Calculated properties

[1-210] symmetric tilt grain boundary with (10-15) boundary plane in hcp Re by r²SCAN (remark: may depend on the cell's size) -> radius of the largest interstitial hole, to the nearest nucleus 2.04 Å
bare (111) face of copper, reaction Hf(NMe2)4 → C8H23HfN4* + H* (by C-H scission; Hf(NMe2)4 = tetrakis(dimethylamido)hafnium) at a full inhibitor layer of butylphosphonic acid (bound by BuPO3H2 → PC4H10O3* + ½ H2; 5.4 per nm²), less one molecule per cell,, 1.48 nm² supercell, gas pressure 10 Pa by transition-state theory on r2SCAN+rVV10 (remark: not checked against measurements; a surface atom is drawn up, over an unknown barrier; from a constrained structure, not a true saddle; the final products' energy is unknown; the inhibitors move aside, over an unknown barrier; the reference layer relaxed to a lower form; with estimated vibrations) -> log10 of the net rate per site in s⁻¹, ignoring competing reactions (150 °C) -38.5, log10 of the net rate per site in s⁻¹, ignoring competing reactions (250 °C) -32.2, log10 of the net rate per site in s⁻¹, ignoring competing reactions (350 °C) -27.9